La2MnO2Se2 (Cmc2_1)
functional: hybrid DFT (HSE06)
calculated least direct gap: 2.69 eV

Rb2Pd3S4 (Fddd)
functional: hybrid DFT (HSE06)
calculated least direct gap: 2.40 eV

eulytite-type Bi4Ge3O12
functional: hybrid DFT (HSE06)
calculated least direct gap: 4.99 eV
measured: band gap = 4.1 eV (eulytite, 298 K, approximate value)

Ba2ZnSb2 (Ibam)
functional: hybrid DFT (HSE06)
calculated least direct gap: 1.02 eV

HgCdTeS (R3m)
functional: HSE06+D3
calculated least direct gap: 0.37 eV
density: 6.80 g/cm³
energy above competing phases: 82 meV/atom

GeTe2 (I-42d)
functional: HSEsol
calculated least direct gap: 1.65 eV
calculated band gap with spin-orbit coupling: 0.61 eV
density: 5.42 g/cm³
energy above competing phases: 27 meV/atom
measured: GeTe2 (phase not stated): optical gap = 0.82 eV (film, annealed at 100 °C, partly crystallised, Tauc plot)

LaB3O6 (C2/c)
functional: hybrid DFT (HSE06)
calculated least direct gap: 7.40 eV
calculated band gap with spin-orbit coupling: 7.40 eV

Sc2Se2S (C2/m)
functional: hybrid DFT (HSE06)
calculated least direct gap: 2.37 eV
calculated band gap with spin-orbit coupling: 1.41 eV
density: 4.02 g/cm³
energy above competing phases: 8 meV/atom

Cu2CdSiS4 (I-42m)
functional: r2SCANh
calculated least direct gap: 2.15 eV
calculated band gap with spin-orbit coupling: 2.13 eV
density: 4.30 g/cm³
energy above competing phases: -27 meV/atom
measured: Cu2CdSiS4 (orthorhombic, Pmn21): band gap = 2.45 eV, density = 4.27 g/cm³ (X-ray density); Cu2CdSiS4 (wurtz-stannite, Pmn21): band gap = 2.45 eV (300 K, indirect)

GaAlAsP (R3m)
functional: hybrid DFT (HSE06)
calculated least direct gap: 2.18 eV

Y2Se2S (Immm)
functional: hybrid DFT (HSE06)
calculated least direct gap: 2.38 eV

ZnInAsTe (R3m)
functional: hybrid DFT (HSE06)
calculated least direct gap: 0.88 eV